Computed values

Formula & Case & Theory & Remark & Piezoelectric strain coefficient d$_{31}$ [pm/V] & Piezoelectric strain coefficient d$_{32}$ [pm/V] & Piezoelectric strain coefficient d$_{15}$ [pm/V] & Piezoelectric strain coefficient d$_{24}$ [pm/V] \\
\hline
polar orthorhombic (Pca21) HfO2 with Eu on 18.8% of the cation sites and compensating vacancies on 4.69% of the O sites & stress-free, one quasi-random Hf26Eu6O61 cell, single domain, axis 1 the long one and 3 along the polarization as counted from fluorite & r2SCAN & not checked against measurements; the polar phase is strongly distorted; a more distorted form of the stress-free polar phase is lower & 21.0 & 1.6 & 21.1 & 30.4 \\
Ho-substituted polar orthorhombic Hf$_{0.5}$Zr$_{0.5}$O$_2$ with Ho on 12.5% of cation sites and 3.12% of the O sites vacant to compensate it & unstressed, one Hf$_{14}$Zr$_{14}$Ho$_4$O$_{62}$ special quasi-random structure, single-domain, long axis labelled 1, positive 3 along the polarization relative to the fluorite parent phase & r2SCAN & not checked against measurements & 1.4 & -3.2 & 3.0 & 9.7 \\
polar orthorhombic (Pca21) Hf0.5Zr0.5O2 with Ag on 6.25% of the cation sites and compensating vacancies on 4.69% of the O sites & stress-free, one quasi-random Hf15Zr15Ag2O61 cell, single domain, axis 1 the long one and 3 along the polarization as counted from fluorite & r2SCAN+rVV10 & not checked against measurements & 4.0 & -4.9 & 3.8 & 12.9 \\